First-principles data

Q: What does r2SCAN meta-GGA give for hexagonal Co3Sc2Si in P63/mmc (NSP calculation)?
A: The ρ is 6.14 g/cm^3, the cohesion energy is 4.96 eV atom⁻¹ and the DOS at the Fermi level is 0.72 per eV per atom.

Task: estimate the r2SCAN meta-GGA result for CaRh3Ge2 in P6/mmm.
Answer: ρ 8.03 g/cm^3, cohesion energy 5.12 eV atom⁻¹ and DOS at the Fermi level 0.36 per eV per atom

Task: estimate the r2SCAN+rVV10 result for monoclinic Ti2HgN2Cl4 in Pc.
Answer: ρ 4.27 g/cm^3, decomposition energy (negative if stable) 36 meV atom⁻¹ and cohesion energy 4.35 eV atom⁻¹

Q: What does DFT (PBEsol) give for tetragonal AgCs2I7 in I4/mmm?
A: The ρ is 4.75 g/cm^3.

Q: What does r2SCAN meta-GGA give for rhombohedral ordered Mg0.25Cd0.75 in R-3m?
A: The ρ is 6.91 g/cm^3, the decomposition energy (negative if stable) is 39 meV atom⁻¹, the cohesion energy is 1.25 eV atom⁻¹ and the DOS at the Fermi level is 0.33 per eV per atom.

Q: What does r2SCAN meta-GGA give for CsCl-type CoHf (NSP calculation)?
A: The ρ is 12.86 g/cm^3, the cohesion energy is 5.77 eV atom⁻¹ and the DOS at the Fermi level is 1.11 per eV per atom.

Q: What does r2SCAN+rVV10 give for triclinic PdSe6Br2 in P-1?
A: The ρ is 5.11 g/cm^3, the decomposition energy (negative if stable) is 4 meV atom⁻¹ and the cohesion energy is 2.79 eV atom⁻¹.

Task: estimate the r2SCAN meta-GGA result for hexagonal NiMnAs in P-62m.
Answer: ρ 7.64 g/cm^3

Q: What does r2SCAN+rVV10 give for trigonal CdTl2O2 in P-3m1?
A: The ρ is 10.00 g/cm^3 and the cohesion energy is 3.27 eV atom⁻¹.

Q: What does r2SCAN meta-GGA give for CsLuSn in P4/nmm?
A: The ρ is 5.63 g/cm^3, the decomposition energy (negative if stable) is 28 meV atom⁻¹ and the cohesion energy is 3.24 eV atom⁻¹.

Task: estimate the r2SCAN meta-GGA result for MgPaF6 in I4/m.
Answer: ρ 4.29 g/cm^3, decomposition energy (negative if stable) 32 meV atom⁻¹ and cohesion energy 5.66 eV atom⁻¹

Task: estimate the r2SCAN+rVV10 result for SnI2F2 in Cmce.
Answer: ρ 4.81 g/cm^3, decomposition energy (negative if stable) 18 meV atom⁻¹ and cohesion energy 3.16 eV atom⁻¹

Task: estimate the r2SCAN meta-GGA result for tetragonal CoRbF4 in P4/mmm.
Answer: ρ 3.90 g/cm^3, decomposition energy (negative if stable) 25 meV atom⁻¹ and cohesion energy 4.02 eV atom⁻¹

Task: estimate the DFT (PBEsol) result for AgCo8S8 in Fm-3m.
Answer: ρ 5.62 g/cm^3 and DOS at the Fermi level 0.74 per eV per atom

Q: What does r2SCAN meta-GGA give for tetragonal NiNa2RbO2 in I4/mmm?
A: The ρ is 3.65 g/cm^3, the decomposition energy (negative if stable) is 21 meV atom⁻¹ and the cohesion energy is 3.40 eV atom⁻¹.

Task: estimate the r2SCAN meta-GGA result for tetragonal EuSb2O4I in P4/mmm.
Answer: ρ 6.78 g/cm^3, cohesion energy 4.32 eV atom⁻¹ and DOS at the Fermi level 0.42 per eV per atom

Task: estimate the r2SCAN meta-GGA result for rhombohedral CoCuF6 in R-3.
Answer: ρ 4.64 g/cm^3, decomposition energy (negative if stable) -16 meV atom⁻¹ and cohesion energy 3.65 eV atom⁻¹

Q: What does r2SCAN meta-GGA give for monoclinic Al3La2I12Br3 in C2?
A: The ρ is 2.53 g/cm^3 and the cohesion energy is 3.16 eV atom⁻¹.

Q: What does r2SCAN+rVV10 give for monoclinic Sn2P2Se6 in Pc?
A: The ρ is 4.90 g/cm^3, the decomposition energy (negative if stable) is 9 meV atom⁻¹ and the cohesion energy is 3.32 eV atom⁻¹.
In experiments on Sn2P2Se6 (phase not stated), the density is 5.08 g/cm³ (monoclinic).

Task: estimate the r2SCAN+D4 result for monoclinic As4S4N2H6 in C2.
Answer: ρ 2.61 g/cm^3 and decomposition energy (negative if stable) 26 meV atom⁻¹

Task: estimate the r2SCAN meta-GGA result for monoclinic PbKRbO3 in C2/c.
Answer: ρ 5.32 g/cm^3, decomposition energy (negative if stable) 10 meV atom⁻¹ and cohesion energy 3.52 eV atom⁻¹

Q: What does r2SCAN meta-GGA give for rhombohedral Co8Mn5Ge3 in R-3m?
A: The ρ is 8.71 g/cm^3, the cohesion energy is 4.34 eV atom⁻¹ and the DOS at the Fermi level is 0.43 per eV per atom.

Task: estimate the r2SCAN+rVV10 result for Mg2Si in Fm-3m.
Answer: ρ 2.01 g/cm^3, decomposition energy (negative if stable) -78 meV atom⁻¹ and cohesion energy 3.02 eV atom⁻¹
When it is measured, the density is 1.99 g/cm³ (300 K).

Task: estimate the r2SCAN meta-GGA result for orthorhombic Zn2PN3 in Imm2.
Answer: ρ 5.42 g/cm^3, decomposition energy (negative if stable) 89 meV atom⁻¹ and cohesion energy 3.91 eV atom⁻¹

Q: What does r2SCAN meta-GGA give for trigonal Be2CaSb2 in P-3m1?
A: The ρ is 4.52 g/cm^3 and the decomposition energy (negative if stable) is 50 meV atom⁻¹.

Task: estimate the r2SCAN meta-GGA result for Ta4ReSi3 in I4/mcm.
Answer: ρ 13.56 g/cm^3, decomposition energy (negative if stable) 50 meV atom⁻¹, cohesion energy 7.24 eV atom⁻¹ and DOS at the Fermi level 0.62 per eV per atom

Task: estimate the r2SCAN meta-GGA result for orthorhombic AgTcKH9 in Amm2.
Answer: ρ 3.44 g/cm^3, decomposition energy (negative if stable) 43 meV atom⁻¹ and cohesion energy 2.69 eV atom⁻¹

Q: What does r2SCAN meta-GGA give for ThPt in Pnma?
A: The ρ is 14.42 g/cm^3, the cohesion energy is 7.10 eV atom⁻¹ and the DOS at the Fermi level is 0.809 per eV per atom.

Q: What does r2SCAN meta-GGA give for Mn4FeIr3N in P4/mmm?
A: The ρ is 12.76 g/cm^3, the decomposition energy (negative if stable) is 79 meV atom⁻¹, the cohesion energy is 5.24 eV atom⁻¹ and the DOS at the Fermi level is 0.51 per eV per atom.

Task: estimate the DFT (PBE) result for tetragonal Ni2SmGe2 in P4/nmm.
Answer: ρ 8.29 g/cm^3 and DOS at the Fermi level 0.61 per eV per atom

Task: estimate the r2SCAN meta-GGA result for IrF6 in R-3.
Answer: ρ 5.04 g/cm^3, decomposition energy (negative if stable) -492 meV atom⁻¹ and cohesion energy 3.41 eV atom⁻¹
Experimentally, IrF6 (phase not stated) has a density of 4.8 g/cm³.

Q: What does DFT (PBE) give for orthorhombic AgNa2Sb in Cmcm?
A: The ρ is 4.26 g/cm^3, the decomposition energy (negative if stable) is -66 meV atom⁻¹ and the cohesion energy is 2.22 eV atom⁻¹.